DFT results

Task: estimate the DFT-r2SCAN result for V(Y)-N(O) in cubic O3Y2 (space group Ia-3) (charge +1, C1 symmetry, local vibrational mode: the highest of 3 found about its light atoms) (remark: the defect has a further local mode, which wasn't calculated).
Answer: share of the mode's kinetic energy (on the defect's N) 0.56, share of the mode's kinetic energy (on an O 1.36 Å from the defect's N) 0.25, share of the mode's kinetic energy (on an O 1.38 Å from the defect's N) 0.19 and angle of the motion from a ⟨111⟩ direction (for the defect's N) 9 degrees

Task: estimate the DFT-r2SCAN result for an O atom (bonded to 1 In, 1 Ga and 2 Zn; 3.33 Å from the defect) at an O vacancy (charge 0; the missing O was bonded to 1 In, 1 Ga and 1 Zn; nearest metals In at 2.3 Å, Zn at 2.3 Å, Ga at 2.6 Å, Ga at 2.6 Å and Zn at 3.2 Å) in a-In–Ga–Zn–O with cation ratio In:Ga:Zn = 1:4:1 (remark: such values missed their lab check; a learned potential made the glass; it may ionize in a larger cell; includes a lasting rearrangement of the glass).
Answer: quadrupole coupling C_Q of ¹⁷O 2.37 MHz and field-gradient asymmetry η 0.25

Q: What does DFT-PBEsol give for CoFe (space group Pm-3m) (in shear on (110) along [1-11], other stresses relaxed)?
A: The stiffness of the softest long-wavelength acoustic wave (at 14% shear strain) is 18.9 GPa.

Task: estimate the DD-PBE0 on HSE06 geometries result for the point defect P(Si) in zircon (O4SiZr) (charge 0, spin 1/2, about Cs symmetry, nucleus: O with 1 P at 1.52 Å and 2 Zr at 2.28 to 2.31 Å, 2.28 Å from the atom with the most spin) (remark: this charge is never the stable one).
Answer: isotropic ¹⁷O hyperfine coupling a 6.71 MHz, axial ¹⁷O hyperfine coupling b (A∥ = a + 2b) -0.80 MHz, quadrupole coupling eQVzz/h of ¹⁷O -5.32 MHz and net spin on the atom (in its Voronoi cell) 0.038 electrons

Task: estimate the DFT-r2SCAN result for a free-standing 1.95 nm diameter [100] nanowire of Mo (space group Im-3m) (60 atoms per repeat, 300 K, current along the wire) (remark: not checked against measurements).
Answer: ballistic conductance 30.1 G₀, ballistic conductance per cross-sectional area 0.780 ×10¹⁵ S/m², ratio to the bulk's ballistic conductance per area 0.634 and ratio to the bulk's conductivity (at the same constant relaxation time) 0.368

Task: estimate the DFT-HSE06 result for arsenic vacancy (V_As) in the vicinity of the Al2O3/In0.5Ga0.5As(110) interface (5.0 Å into the In0.5Ga0.5As from interface 1, the upper (110) face of In0.5Ga0.5As against Al2O3, at a site bonded to 2 Ga + 2 In, Fermi level at the VBM of In0.5Ga0.5As, against grey As) (remark: one site in one model; not checked against measurements).
Answer: formation energy (charge 0) 2.97 eV

Q: What does r²SCAN ΔSCF give for Si(Ga)-Be(Ga) in monoclinic Ga2O3 (charge 0, on the Ga site with 4 O at 1.84 to 1.87 Å, atom: Be with 4 O at 1.65 to 1.78 Å, part of the defect) (remark: such values missed their lab check, which had only other elements; functionals differ on Be's initial-state shifts)?
A: The initial-state part of the Be 1s shift (relative to Be on Ga's site at charge -1) is 0.67 eV and the final-state (screening) part of the Be 1s shift (relative to Be on Ga's site at charge -1) is 0.01 eV.

Task: estimate the DFT-HSE06 result for the point defect Ga(i) in GaP (net spin 1 μB at charge 0 and 0 μB at charge -1) (remark: one charge is never the lowest (negative U); such energies were too low in their lab check).
Answer: vertical emission energy if radiative (electron capture at charge 0) 0.31 eV, vertical photoionization energy (electron release from charge -1) 0.82 eV, vertical emission energy if radiative (hole capture at charge -1) 1.44 eV and vertical photoionization energy (hole release from charge 0) 1.95 eV

Q: What does ωB97M-V//ωB97X-D3(BJ) give for the gas-phase abstraction Si(CH3)3(N(CH3)2) + CF3 → Si(CH3)3(N(CH2)(CH3)) + CHF3 (remark: this method missed its lab check on activation energies)?
A: The activation enthalpy at 298 K (from separated reactants, doublet path) is 6.8 kJ/mol.

Task: estimate the r²SCAN + one-dimensional multiphonon theory with HSE06 coupling result for the point defect Mg(B) in h-BN (space group P63/mmc) (net spin 2 μB at charge +1 and 1 μB at charge 0) (remark: it has rearranged away from the named sites; the carrier changes its orbital on the way; from an extrapolated curve; near or past the s-wave limit, so it only shows fast capture; such values missed their lab check badly, and real capture can be far faster).
Answer: direct multiphonon capture cross-section at 300 K (hole capture at charge 0) 2.6e-14 cm²

Task: estimate the harmonic transition-state theory on optB88-vdW//rev-vdW-DF2 result for the surface reaction SiH3CH3(ads) → SiH2CH3(ads) + H(ads) on CoSi(100) (Co/Si termination, Co precoverage 20.5 nm⁻²) (1.17 nm² cell) (remark: the same calculation in rev-vdW-DF2 missed its lab check on clean surfaces' barriers; an adsorbed state may be short-lived; only an estimate, as no saddle converged; may be too fast, as any rise to the separated fragments isn't counted).
Answer: log10 of the backward rate constant in s⁻¹ (300 °C, per site at unit coverages) 7.1

Task: estimate the ωB97X-D3(BJ) result for the transition state of the gas-phase silylation MoCp2Cl2 + SiH4 → Mo(SiH3)CpCl2 + CpH (singlet path).
Answer: Mo-C distance (breaking bond) 2.34 Å, Mo-C Mayer bond order (breaking bond) 0.89, H-Si distance (breaking bond) 2.34 Å, H-Si Mayer bond order (breaking bond) 0.04, Mo-Si distance (forming bond) 2.52 Å and Mo-Si Mayer bond order (forming bond) 0.89

Q: What does r²SCAN+rVV10 give for a freestanding Hf0.5Zr0.5O2 membrane with (011) faces and 8 cation layers, derived from the polar oIII polymorph (Pca2_1) (polar axis c, Hf and Zr in alternate planes, 1×2 cell, with 3 × (F⁻ added on the positive face and O replaced by F on the negative face) per 75 Å² cell) (remark: not checked against measurements; it may have no barrier to the lower form; only metastable)?
A: The vacuum level at the polarization's positive face minus that at its negative face is -0.01 eV.

Task: estimate the TASK on r²SCAN+rVV10 geometries result for HfS2 (P-3m1) with Cl on 5.56% of the S sites (1.7×10²¹ cm⁻³) (bulk layered crystal, periodic array of neutral dopants, at the undoped r2SCAN+rVV10 lattice, no spin-orbit coupling) (remark: the same calculation in HSE06 missed its lab check).
Answer: optical effective mass along c (undoped host with as many electrons in rigid bands) 7.54 m_e and optical effective mass perpendicular to c (undoped host with as many electrons in rigid bands) 0.505 m_e

Q: What does PBEsol on HSE06 geometries give for Mg(C)-Be(C) in diamond (C) (charge 0, spin 1, about C3v symmetry, nucleus: C with 4 C at 1.49 to 1.55 Å, 1.49 Å from the atom with the most spin, mean of 3 alike)?
A: The isotropic ¹³C hyperfine coupling a is -5.79 MHz, the axial ¹³C hyperfine coupling b (A∥ = a + 2b) is 0.80 MHz and the net spin on the atom (in its Voronoi cell) is 0.004 electrons.

Task: estimate the DFT-r2SCAN result for PtAl2 (space group Fm-3m) (fluorite-type structure, in biaxial tension in (110), equal strains in the plane, free along its normal).
Answer: distance between the Al-Al neighbours that the load stretches most (at 0% biaxial strain) 2.949 Å, distance between the Al-Al neighbours that the load stretches most (at 0.8% biaxial strain) 3.003 Å, distance between the Al-Al neighbours that the load stretches most (at 2% biaxial strain) 3.092 Å and distance between the Al-Al neighbours that the load stretches most (at 3% biaxial strain) 3.174 Å